Relaxed structures from a DFT study of these cases:
- a Zn vacancy with added H near the interface of amorphous Al2O3 on ZnO(11-20)
- a Zn vacancy near the interface of amorphous Al2O3 on ZnO(11-20)

They can include metastable forms and reference structures, such as a clean host or a free molecule. Learned potentials proposed many of the starting structures, and made any amorphous part.

A periodic cell (Al50HO139Zn63, charge +1), relaxed in r2SCAN:
253
Lattice="11.2082 0 0 0 10.4233 0 0 0 24.4161" pbc="T T T"
Zn 7.513 2.684 0.275
O 3.933 7.175 0.533
O 9.651 1.748 0.601
Zn 3.817 5.175 0.62
O 7.55 10.062 0.606
Zn 9.542 10.212 0.589
Zn 1.856 2.631 0.8
O 1.861 4.633 0.771
O 7.55 4.581 0.778
O 9.458 7.282 0.849
Zn 1.979 7.925 0.767
Zn 7.628 7.942 0.816
O 1.993 9.822 0.843
Zn 3.74 0.087 0.948
O 3.774 2.094 0.864
Zn 9.304 5.251 0.927
O 6.708 2.092 2.212
Zn 6.718 0.137 2.309
Zn 10.333 2.541 2.257
O 4.722 4.669 2.297
Zn 6.62 5.234 2.285
Zn 4.814 7.828 2.258
O 1.023 1.981 2.399
Zn 4.87 2.702 2.405
O 10.399 4.537 2.377
O 1.117 7.202 2.442
O 6.672 7.222 2.366
Zn 10.471 7.83 2.428
O 4.864 9.815 2.368
O 10.37 9.787 2.351
Zn 1.018 10.419 2.37
Zn 1.026 5.25 2.469
O 9.463 1.982 3.932
Zn 7.606 2.644 3.86
O 7.578 4.617 3.931
O 3.908 7.234 3.919
O 7.598 9.812 3.918
Zn 3.901 0.001 3.988
Zn 9.466 0.006 3.962
O 3.897 1.985 3.957
Zn 2.022 2.594 3.977
O 2.019 4.573 4.004
Zn 9.455 5.189 3.995
Zn 3.861 5.258 3.956
O 9.479 7.17 4.002
Zn 7.618 7.829 3.972
Zn 2.041 7.86 4.028
O 2.023 9.828 3.995
O 6.705 1.982 5.511
Zn 10.427 2.584 5.54
O 4.817 4.593 5.545
Zn 6.699 0.005 5.557
O 1.087 1.967 5.59
Zn 4.842 2.615 5.562
O 10.429 4.562 5.583
Zn 1.082 5.198 5.619
Zn 6.685 5.217 5.561
O 1.099 7.176 5.619
O 6.699 7.193 5.599
Zn 4.84 7.825 5.558
Zn 10.434 7.797 5.6
O 4.83 9.801 5.613
O 10.415 9.778 5.572
Zn 1.07 10.416 5.602
Zn 7.661 2.572 7.13
O 7.654 4.547 7.132
O 9.517 1.927 7.162
O 3.919 1.953 7.164
Zn 2.046 2.578 7.197
O 2.042 4.553 7.205
Zn 3.895 5.202 7.179
Zn 9.522 5.163 7.229
O 9.514 7.144 7.211
O 3.914 7.187 7.179
Zn 2.035 7.782 7.245
Zn 7.654 7.783 7.218
O 2.024 9.759 7.191
O 7.629 9.76 7.162
Zn 3.861 10.415 7.21
Zn 9.504 10.374 7.221
O 6.757 1.903 8.749
Zn 4.909 2.58 8.749
O 4.88 4.578 8.743
O 1.129 1.909 8.795
Zn 10.466 2.51 8.787
O 10.459 4.486 8.814
Zn 6.743 5.163 8.764
O 1.131 7.094 8.845
Zn 4.852 7.671 8.834
Zn 10.485 7.745 8.819
O 4.862 9.72 8.825
O 10.436 9.719 8.82
Zn 1.107 10.354 8.839
Zn 6.789 10.361 8.833
Zn 1.117 5.121 8.862
O 6.742 7.145 8.852
H 4.488 9.977 9.695
O 7.696 4.468 10.304
O 9.568 1.797 10.388
O 4.023 2.212 10.365
Zn 2.15 2.484 10.379
Zn 7.715 2.489 10.366
Zn 3.928 4.992 10.437
O 3.945 7.003 10.408
O 9.579 7.052 10.41
O 1.916 9.605 10.366
O 7.72 9.661 10.369
O 2.019 4.509 10.462
Zn 9.568 5.06 10.496
Zn 2.127 7.72 10.453
Zn 7.713 7.695 10.485
Zn 9.593 10.225 10.559
O 4.958 9.652 11.786
O 1.264 1.758 12.008
O 6.832 1.795 12.027
Zn 10.596 2.341 11.955
Zn 4.93 2.466 12.025
Zn 6.84 5.06 12
Zn 4.883 7.716 12.006
O 10.557 4.313 12.061
O 4.958 4.514 12.093
Zn 10.502 7.593 12.074
Zn 1.241 10.183 12.076
Zn 6.792 10.167 12.09
Zn 1.181 5.093 12.207
O 6.76 7.04 12.208
O 1.246 7.128 12.245
O 10.548 9.58 12.192
O 8.055 4.099 13.108
O 8.124 9.224 13.147
O 9.254 6.476 13.176
O 2.676 9.401 13.204
O 3.712 1.572 13.297
O 2.522 4.141 13.314
Al 4.194 10.29 13.299
O 9.354 1.506 13.404
Al 7.799 2.417 13.414
O 3.795 6.768 13.394
Al 2.157 2.395 13.472
Al 9.703 4.797 13.633
Al 4.042 5.008 13.587
Al 7.885 7.53 13.553
Al 2.33 7.742 13.586
Al 9.631 9.917 13.887
O 0.239 5.491 14.35
O 5.597 10.012 14.294
O 0.679 2.811 14.357
O 11.142 0.234 14.612
Al 10.459 1.924 14.836
O 6.829 1.99 14.81
O 9.987 8.312 14.804
O 4.912 4.168 14.858
O 9.574 3.663 15.051
Al 11.18 7.028 15.146
O 1.399 8.086 15.103
Al 6.804 0.251 15.336
O 7.545 7.325 15.308
Al 1.3 4.287 15.353
O 8.566 10.34 15.496
O 2.756 5.533 15.671
Al 0.995 9.813 15.739
O 2.437 0.312 15.876
Al 6.169 3.208 15.932
O 2.474 3.011 16.012
O 6.862 4.858 16.241
Al 9.002 7.824 16.245
Al 3.799 4.143 16.283
O 4.985 7.71 16.316
Al 6.332 6.543 16.406
O 10.139 1.796 16.596
O 10.304 6.655 16.631
Al 9.943 3.551 16.785
Al 3.158 1.538 16.937
O 4.694 2.668 16.948
O 0.32 4.364 16.884
O 6.317 0.057 17.014
Al 3.433 6.736 16.959
Al 9.44 0.174 17.084
O 11.075 9.711 17.217
O 7.286 2.745 17.343
O 4.52 5.365 17.488
Al 5.02 9.125 17.618
O 1.723 6.79 17.726
O 8.692 8.785 17.671
O 3.968 0.09 17.919
Al 7.405 4.585 17.914
Al 0.164 5.9 17.98
O 7.183 6.572 18.006
O 9.171 4.425 18.149
Al 6.992 1.25 18.201
O 3.856 7.904 18.384
O 2.153 1.599 18.522
O 8.65 0.734 18.612
O 2.761 4.162 18.927
Al 7.582 8.077 18.869
Al 11.097 9.036 18.875
Al 1.306 3.057 19.138
Al 4.489 4.496 19.055
O 10.678 7.312 19.126
Al 2.348 7.641 19.141
O 6.142 9.105 19.134
Al 2.826 0.129 19.237
O 6.248 4.17 19.233
O 1.624 9.235 19.325
O 10.845 2.385 19.37
O 0.361 4.756 19.413
Al 9.95 3.95 19.742
O 6.27 1.471 19.904
Al 9.66 1.263 20.082
O 10.371 9.954 20.21
O 8.628 2.776 20.332
Al 5.717 10.253 20.44
Al 6.948 3.126 20.509
O 2.182 6.65 20.505
O 8.144 7.725 20.504
Al 9.796 6.956 20.635
Al 2.326 4.812 20.698
O 3.916 10.292 20.692
O 4.19 4.728 20.809
O 1.725 3.065 20.918
O 9.454 5.232 20.907
O 6.866 4.375 21.809
O 11.016 7.613 21.783
O 6.631 9.653 21.841
O 10.123 1.189 21.992
Al 10.862 9.947 21.971
O 1.369 0.169 22.056
Al 5.28 5.084 22.121
Al 7.092 7.786 22.115
Al 1.631 1.976 22.232
O 5.446 6.845 22.159
Al 1.596 7.1 22.154
O 1.842 5.287 22.396
Al 3.129 10.118 22.358
Al 8.62 4.942 22.485
O 2.917 8.28 22.567
O 3.287 1.585 22.746
O 8.448 6.777 22.809
O 8.757 3.316 23.145
Al 10.103 2.281 23.385
Al 4.568 7.926 23.418
O 10.15 9.221 23.45
O 0.659 2.778 23.531
O 4.632 4.178 23.53
O 10.293 5.316 23.604
Al 10.211 7.357 23.553
O 4.506 9.817 23.6
Al 6.351 10.164 23.609
O 6.118 1.575 23.651
Al 4.548 2.402 23.685
Al 0.837 5.083 23.786
O 6.381 8.255 23.817
O 0.857 6.991 23.936

A periodic cell (Al50HO139Zn63, charge +1), relaxed in r2SCAN:
253
Lattice="11.2082 0 0 0 10.4233 0 0 0 24.4161" pbc="T T T"
Zn 7.513 2.688 0.271
O 3.933 7.178 0.525
O 9.662 1.752 0.597
Zn 3.821 5.178 0.61
O 7.553 10.065 0.6
Zn 9.546 10.216 0.586
Zn 1.857 2.634 0.797
O 1.863 4.634 0.762
O 7.552 4.584 0.774
O 9.46 7.285 0.845
Zn 1.978 7.925 0.763
Zn 7.629 7.944 0.81
O 1.994 9.822 0.844
Zn 3.74 0.089 0.94
O 3.776 2.097 0.857
Zn 9.307 5.253 0.925
O 6.71 2.094 2.212
Zn 6.72 0.138 2.305
Zn 10.336 2.542 2.258
O 4.723 4.671 2.29
Zn 6.622 5.237 2.283
Zn 4.814 7.83 2.252
O 1.028 1.984 2.398
Zn 4.871 2.703 2.401
O 10.401 4.54 2.376
O 1.117 7.203 2.439
O 6.674 7.225 2.362
Zn 10.471 7.832 2.426
O 4.864 9.818 2.361
O 10.37 9.79 2.35
Zn 1.02 10.421 2.371
Zn 1.03 5.25 2.463
O 9.467 1.985 3.936
Zn 7.608 2.645 3.861
O 7.58 4.62 3.929
O 3.909 7.236 3.915
O 7.598 9.815 3.916
Zn 3.902 0.003 3.983
Zn 9.467 0.008 3.963
O 3.9 1.988 3.956
Zn 2.022 2.594 3.983
O 2.019 4.575 4.002
Zn 9.458 5.191 3.994
Zn 3.862 5.26 3.95
O 9.481 7.173 4.001
Zn 7.619 7.831 3.97
Zn 2.041 7.861 4.026
O 2.023 9.831 3.998
O 6.709 1.985 5.515
Zn 10.43 2.585 5.548
O 4.819 4.596 5.541
Zn 6.7 0.007 5.556
O 1.092 1.97 5.602
Zn 4.843 2.616 5.562
O 10.431 4.564 5.583
Zn 1.084 5.198 5.62
Zn 6.688 5.219 5.559
O 1.1 7.178 5.62
O 6.7 7.195 5.598
Zn 4.84 7.826 5.555
Zn 10.435 7.799 5.6
O 4.83 9.803 5.61
O 10.415 9.781 5.575
Zn 1.071 10.418 5.607
Zn 7.667 2.574 7.134
O 7.656 4.55 7.131
O 9.524 1.93 7.176
O 3.922 1.956 7.166
Zn 2.048 2.578 7.219
O 2.043 4.553 7.208
Zn 3.896 5.202 7.175
Zn 9.526 5.165 7.231
O 9.515 7.146 7.213
O 3.915 7.188 7.177
Zn 2.035 7.782 7.248
Zn 7.654 7.785 7.218
O 2.023 9.761 7.199
O 7.63 9.762 7.162
Zn 3.862 10.418 7.206
Zn 9.507 10.375 7.225
O 4.881 4.575 8.739
O 1.142 1.914 8.827
O 6.765 1.906 8.756
Zn 10.477 2.509 8.805
Zn 4.912 2.577 8.755
O 10.463 4.487 8.815
Zn 6.744 5.163 8.762
O 1.132 7.092 8.849
Zn 4.851 7.677 8.833
Zn 10.486 7.747 8.822
O 4.863 9.726 8.823
O 10.438 9.722 8.825
Zn 1.109 10.358 8.848
Zn 6.793 10.364 8.834
Zn 1.121 5.116 8.869
O 6.741 7.146 8.853
H 4.488 9.991 9.691
O 7.7 4.467 10.298
O 9.595 1.804 10.418
O 4.025 2.176 10.361
Zn 2.154 2.464 10.445
Zn 7.737 2.487 10.371
Zn 3.923 5.002 10.424
O 3.94 7.01 10.405
O 9.579 7.051 10.41
O 1.903 9.612 10.384
O 7.729 9.663 10.368
O 2.026 4.495 10.465
Zn 9.572 5.058 10.498
Zn 2.12 7.727 10.46
Zn 7.714 7.696 10.486
Zn 9.603 10.231 10.571
O 4.965 9.655 11.794
O 6.831 1.793 12.019
Zn 10.645 2.342 11.994
Zn 4.922 2.448 12.021
Zn 6.837 5.058 11.99
Zn 4.879 7.72 12.006
O 1.313 1.761 12.096
O 10.554 4.319 12.063
O 4.954 4.503 12.07
Zn 10.501 7.589 12.077
Zn 1.244 10.202 12.103
Zn 6.798 10.169 12.086
Zn 1.184 5.073 12.207
O 6.754 7.037 12.204
O 1.244 7.117 12.241
O 10.549 9.575 12.203
O 8.048 4.099 13.103
O 8.12 9.219 13.148
O 9.246 6.48 13.179
O 2.687 9.39 13.198
O 3.749 1.572 13.332
O 2.513 4.151 13.344
Al 4.201 10.285 13.313
O 9.339 1.508 13.404
Al 7.789 2.418 13.408
O 3.791 6.762 13.39
Al 9.693 4.798 13.636
Al 4.049 5.005 13.558
Al 7.873 7.527 13.557
Al 2.326 7.736 13.579
Al 2.2 2.391 13.651
Al 9.62 9.915 13.895
O 0.614 2.842 14.341
O 0.224 5.506 14.348
O 5.602 9.992 14.306
O 11.127 0.238 14.613
Al 10.428 1.925 14.839
O 6.813 1.994 14.802
O 4.928 4.202 14.845
O 9.966 8.313 14.827
O 9.546 3.68 15.068
Al 11.168 7.038 15.148
O 1.389 8.089 15.092
Al 6.803 0.256 15.336
Al 1.29 4.31 15.315
O 7.528 7.313 15.309
O 8.563 10.361 15.492
O 2.732 5.53 15.7
Al 0.991 9.816 15.727
O 2.434 0.315 15.813
O 2.523 2.967 15.803
Al 6.171 3.215 15.929
Al 3.792 4.147 16.247
O 6.875 4.854 16.24
O 4.975 7.715 16.311
Al 8.983 7.788 16.258
Al 6.308 6.526 16.409
O 10.139 1.799 16.601
O 10.304 6.634 16.634
Al 9.963 3.554 16.785
Al 3.171 1.518 16.882
O 4.671 2.684 16.935
O 0.359 4.341 16.887
O 6.318 0.061 17.014
Al 3.432 6.739 16.964
Al 9.444 0.169 17.078
O 11.083 9.715 17.214
O 7.279 2.74 17.343
O 4.543 5.373 17.46
Al 5.023 9.124 17.61
O 1.725 6.812 17.73
O 8.695 8.785 17.664
O 3.96 0.086 17.887
Al 7.419 4.578 17.907
Al 0.179 5.902 17.98
O 7.193 6.577 17.995
O 9.186 4.424 18.148
Al 7.002 1.246 18.2
O 3.87 7.9 18.393
O 2.153 1.613 18.456
O 8.657 0.73 18.611
O 2.766 4.17 18.882
Al 7.583 8.082 18.864
Al 11.104 9.039 18.87
Al 4.496 4.496 19.028
Al 1.312 3.061 19.108
O 10.683 7.315 19.123
Al 2.357 7.66 19.144
O 6.144 9.111 19.128
Al 2.828 0.151 19.209
O 6.255 4.175 19.224
O 1.631 9.253 19.317
O 10.854 2.388 19.367
O 0.376 4.76 19.415
Al 9.958 3.951 19.743
O 6.274 1.475 19.9
Al 9.666 1.264 20.076
O 10.377 9.956 20.206
O 8.634 2.779 20.325
Al 5.717 10.258 20.434
Al 6.953 3.13 20.501
O 2.182 6.657 20.497
O 8.145 7.728 20.498
Al 9.797 6.961 20.631
Al 2.32 4.817 20.671
O 3.913 10.309 20.672
O 4.187 4.734 20.783
O 1.751 3.055 20.886
O 9.46 5.235 20.904
O 6.865 4.378 21.8
O 11.017 7.615 21.78
O 6.629 9.656 21.835
O 10.124 1.192 21.987
Al 10.866 9.951 21.968
O 1.371 0.177 22.05
Al 5.274 5.086 22.101
O 5.445 6.848 22.15
Al 1.596 7.099 22.148
Al 7.091 7.787 22.109
Al 1.638 1.985 22.216
Al 3.131 10.124 22.343
O 1.834 5.281 22.375
Al 8.621 4.945 22.481
O 2.918 8.284 22.554
O 3.291 1.59 22.737
O 8.449 6.78 22.803
O 8.757 3.318 23.139
Al 10.106 2.286 23.379
Al 4.567 7.93 23.409
O 10.157 9.223 23.448
O 0.663 2.792 23.513
O 4.628 4.182 23.513
Al 10.216 7.358 23.549
O 6.119 1.579 23.647
O 10.293 5.319 23.6
O 4.505 9.82 23.589
Al 6.351 10.167 23.603
Al 4.549 2.406 23.678
Al 0.838 5.074 23.773
O 6.38 8.258 23.811
O 0.864 6.987 23.928

A periodic cell (Al50HO139Zn63, net moment 1 μB), relaxed in r2SCAN:
253
Lattice="11.2082 0 0 0 10.4233 0 0 0 24.4161" pbc="T T T"
Zn 7.533 2.707 0.255
O 3.949 7.168 0.522
O 9.678 1.734 0.59
Zn 3.832 5.167 0.622
O 7.564 10.06 0.599
Zn 9.558 10.202 0.592
O 7.546 4.619 0.702
O 3.787 2.086 0.847
Zn 1.868 2.622 0.788
O 1.871 4.625 0.76
O 9.476 7.288 0.846
Zn 1.997 7.923 0.775
Zn 7.641 7.943 0.828
O 1.997 9.824 0.805
Zn 3.744 0.079 0.938
Zn 9.302 5.257 0.941
O 6.721 2.1 2.181
Zn 6.725 0.146 2.304
Zn 10.343 2.535 2.252
O 4.726 4.665 2.294
Zn 6.634 5.223 2.253
Zn 4.824 7.822 2.267
O 10.379 9.782 2.348
Zn 1.028 10.414 2.349
O 1.035 1.978 2.383
Zn 4.881 2.699 2.398
O 10.405 4.533 2.373
O 1.127 7.194 2.432
O 6.679 7.22 2.36
Zn 10.482 7.827 2.44
O 4.872 9.812 2.35
Zn 1.032 5.242 2.468
Zn 7.607 2.646 3.846
O 3.903 1.985 3.946
O 9.463 1.98 3.917
O 7.575 4.617 3.919
O 3.909 7.232 3.92
O 7.595 9.812 3.908
Zn 3.897 0 3.97
Zn 9.464 0.004 3.956
Zn 2.024 2.59 3.97
O 2.02 4.569 4.002
Zn 9.45 5.186 3.995
Zn 3.865 5.254 3.958
O 9.478 7.166 3.998
Zn 7.615 7.826 3.974
Zn 2.041 7.857 4.03
O 2.022 9.825 3.979
Zn 6.691 0.008 5.545
O 6.698 1.985 5.494
Zn 10.417 2.583 5.533
Zn 6.681 5.219 5.548
O 1.077 1.964 5.573
Zn 4.835 2.623 5.562
O 4.808 4.602 5.56
O 10.419 4.561 5.586
Zn 1.073 5.197 5.616
O 1.09 7.175 5.616
O 6.691 7.197 5.598
Zn 4.828 7.818 5.573
Zn 10.424 7.794 5.605
O 4.823 9.796 5.593
O 10.397 9.774 5.571
Zn 1.052 10.412 5.584
Zn 7.641 2.585 7.115
O 7.631 4.561 7.143
Zn 3.834 0.01 7.156
O 9.495 1.933 7.152
O 3.907 1.969 7.164
Zn 2.029 2.582 7.181
O 2.028 4.555 7.205
Zn 3.881 5.207 7.195
Zn 9.505 5.167 7.227
O 9.495 7.147 7.216
O 3.905 7.197 7.208
Zn 2.016 7.787 7.246
Zn 7.636 7.79 7.219
O 2.006 9.761 7.173
O 7.594 9.768 7.17
Zn 9.478 10.379 7.213
O 6.732 1.932 8.743
O 1.101 1.929 8.783
Zn 10.44 2.516 8.774
Zn 4.865 2.597 8.782
O 10.435 4.494 8.828
O 4.835 4.598 8.797
Zn 6.702 5.182 8.755
Zn 10.475 7.756 8.816
O 10.393 9.727 8.821
O 4.807 9.771 8.825
Zn 1.082 10.366 8.822
Zn 6.749 10.4 8.817
Zn 1.103 5.114 8.86
O 1.118 7.088 8.853
O 6.7 7.169 8.854
Zn 4.814 7.719 8.864
H 4.303 10.144 9.575
Zn 2.171 2.472 10.34
Zn 7.674 2.541 10.344
O 7.649 4.515 10.325
O 1.923 9.649 10.348
O 9.513 1.811 10.379
O 4.016 2.032 10.377
O 9.534 7.074 10.41
Zn 2.106 7.768 10.435
O 7.64 9.668 10.389
O 2.038 4.511 10.463
Zn 3.919 5.094 10.477
Zn 9.53 5.082 10.482
O 3.975 7.117 10.511
Zn 7.664 7.689 10.481
Zn 9.546 10.238 10.533
Zn 10.548 2.369 11.92
O 1.214 1.8 11.978
O 6.805 1.835 12.023
Zn 4.857 2.393 12.048
Zn 6.787 5.076 12.021
Zn 1.185 10.213 12.013
O 10.516 4.339 12.066
O 4.91 4.499 12.117
Zn 10.466 7.606 12.057
Zn 6.797 10.251 12.055
Zn 1.147 5.102 12.159
O 1.194 7.122 12.22
Zn 4.856 7.788 12.158
O 10.456 9.588 12.208
O 6.733 7.074 12.253
O 5.004 9.713 12.483
O 8.02 4.125 13.136
O 9.227 6.511 13.2
O 2.539 9.402 13.209
O 2.462 4.198 13.346
O 7.992 9.314 13.298
O 9.334 1.525 13.41
O 3.628 1.652 13.403
Al 7.779 2.435 13.405
Al 2.077 2.462 13.421
O 3.738 6.77 13.438
Al 9.677 4.821 13.645
Al 4.013 5.01 13.615
Al 7.861 7.568 13.587
Al 2.258 7.725 13.552
Al 9.612 9.941 13.904
Al 3.801 10.407 13.949
O 0.647 2.839 14.362
O 0.218 5.507 14.36
O 11.149 0.257 14.606
O 5.359 9.996 14.676
O 6.813 1.948 14.79
Al 10.438 1.946 14.833
O 9.961 8.332 14.825
O 4.917 4.172 14.869
O 9.552 3.678 15.066
Al 11.152 7.038 15.148
O 1.385 8.072 15.108
Al 1.314 4.297 15.344
O 7.536 7.337 15.344
Al 6.845 0.23 15.374
O 8.608 10.388 15.545
O 2.638 0.254 15.582
O 2.772 5.507 15.698
Al 1.064 9.823 15.656
Al 6.185 3.191 15.922
O 2.465 2.988 16.027
O 6.889 4.839 16.244
Al 3.801 4.103 16.299
O 4.989 7.671 16.326
Al 9.001 7.815 16.275
Al 6.336 6.511 16.425
O 10.199 1.821 16.604
O 10.309 6.657 16.645
Al 9.971 3.57 16.785
Al 3.202 1.497 16.86
O 4.72 2.611 16.901
O 0.342 4.381 16.884
Al 3.459 6.702 16.972
O 6.374 0.035 17.06
Al 9.524 0.2 17.094
O 11.178 9.739 17.191
O 7.321 2.73 17.327
O 4.562 5.332 17.488
Al 5.049 9.09 17.623
O 1.754 6.787 17.732
O 8.771 8.789 17.705
O 3.945 0.026 17.837
Al 7.437 4.554 17.913
Al 0.194 5.898 17.987
O 7.22 6.574 18.003
Al 7.055 1.248 18.212
O 9.203 4.423 18.162
O 2.163 1.553 18.434
O 3.905 7.86 18.413
O 8.71 0.739 18.612
Al 11.134 9.019 18.849
O 2.805 4.125 18.903
Al 7.622 8.078 18.874
Al 1.349 3.022 19.102
Al 4.522 4.492 19.07
O 10.716 7.296 19.13
O 6.168 9.085 19.141
Al 2.857 0.11 19.2
O 6.279 4.148 19.234
Al 2.385 7.628 19.15
O 1.66 9.218 19.316
O 10.886 2.376 19.365
O 0.415 4.741 19.418
Al 9.993 3.941 19.751
O 6.315 1.46 19.904
Al 9.707 1.252 20.089
O 10.415 9.94 20.185
O 8.667 2.768 20.321
Al 5.753 10.244 20.44
Al 6.992 3.119 20.524
O 2.202 6.628 20.5
O 8.178 7.722 20.502
Al 9.824 6.952 20.645
Al 2.324 4.788 20.68
O 3.947 10.291 20.657
O 4.203 4.726 20.809
O 1.774 3.019 20.884
O 9.498 5.224 20.916
O 6.892 4.371 21.809
O 11.05 7.636 21.773
O 6.664 9.646 21.837
O 1.4 0.144 22.033
O 10.156 1.159 21.974
Al 10.896 9.907 21.956
Al 5.303 5.075 22.122
Al 1.621 7.088 22.149
Al 7.121 7.779 22.119
Al 1.657 1.95 22.216
O 5.476 6.835 22.151
Al 3.159 10.103 22.339
O 1.83 5.262 22.375
Al 8.663 4.935 22.51
O 2.952 8.264 22.538
O 3.316 1.566 22.724
O 8.491 6.782 22.791
O 8.796 3.293 23.116
Al 10.128 2.252 23.374
Al 4.595 7.917 23.413
O 10.17 9.217 23.445
O 0.684 2.745 23.508
O 4.64 4.168 23.518
O 6.137 1.572 23.624
O 10.308 5.318 23.608
Al 10.231 7.359 23.561
O 4.53 9.805 23.582
Al 6.373 10.161 23.606
Al 4.565 2.391 23.675
Al 0.85 5.089 23.786
O 6.407 8.246 23.809
O 0.886 6.989 23.921
